DFT results

Nb4Co4Ga2SbAs in I-4; r²SCAN (remark: doubtful); conduction-band effective mass: 0.46 m_e
SbS2, Se atom occupying a S lattice site (next to 1 Sb) in a sheet, substitution level 1/20; GGA-PBEsol; conduction band minimum below the vacuum level: 3.5 eV
Y4AlCl5 in C2/m, monoclinic; r²SCAN; formation energy: -1.8 eV per atom
BaIn4Ge2 in P42/mnm, (001) surface, 8.9 Å film; PET-OMat-S (machine-learned potential); specific surface energy: 0.4 J/m2